Calculated properties

Formula  Space group  System  Theory  Remark  Result
Pt2HfMgSr  I-4m2  (100) surface plane, slab thickness = 8.7 Å  DFT (r2SCAN)  -  E_surf 1.22 J m⁻²
Pb2O3  -  slab model of the (001) surface, approximately 9 Å thick, with Si on the outermost Pb sites  HISS  -  E_vac − E_CBM 5.49 eV
Au2La3As4  -  slab model of the (010) surface, ~8 Å thick, indexed on the ordered crystal's axes, outermost As replaced by Sb  DFT (PBEsol)  -  ⟨dNN⟩ 2.702 angstrom; separation of the outermost nuclei along the surface normal 7.322 angstrom; shortest interatomic distance between a substituted site and the remainder of the film 2.713 angstrom
Mg4Au3Ge  P4/mmm  neutral Mg-on-Au antisite (next to 6 Au and 8 Mg), 32-atom cell, from the pure elements  PET-MAD-S 1.6 (machine-learned potential)  -  E_form 0.92 eV
eulytine (Bi4Si3O12)  -  -  MACE-MPA-0+D3(BJ) (machine-learned potential)  -  ΔEf -2.26 eV/atom
SnGe  P21  neutral Sn vacancy defect (v_Sn) (site 2 of 3), 24 atoms per supercell  hybrid DFT (HSE06)  -  calculated highest occupied to lowest unoccupied eigenvalue gap 0.000 eV
Ni9Fe2Ta  P4/mmm  -  DFT (PBEsol)  -  DOS within ~0.4 eV of EF 0.757 states/eV per atom; DOS spin polarization near EF -44.78 %; highest spin moment of any atom 3.021 Bohr magnetons
Au8Ni4Ca  C2/m  neutral native Au interstitial (Au_i), relative to the pure elements, supercell of 26 atoms  BEEF-vdW  doubtful: it includes the strain energy of another functional's geometry  E_form 3.19 eV
Cd2Ge2PAs3  C2  Sb substituting for As (site 1 of 2), 1 in 12  DFT (r2SCAN)  -  cell length a 12.63 angstrom; length of lattice vector b 5.975 angstrom; lattice parameter c 5.948 angstrom; average bond length at the dopant site (4 nearest neighbors) 2.691 angstrom; change in cell volume per atom 1.447 %
ZrS2  Fd-3m  (001) surface plane, slab thickness = 12.9 Å  rev-vdW-DF2  -  E_vac − E_CBM 5.46 eV
ReO3  P6/mmm  (10-10) surface, 12.3 Å film  OFR2  doubtful: it includes the strain energy of another functional's geometry  E_surf 1.05 J m⁻²
AlSr2GeP  P21/m  (010) surface plane, slab thickness = 12.7 Å  HISS  -  calculated minimum direct band gap 0.928 eV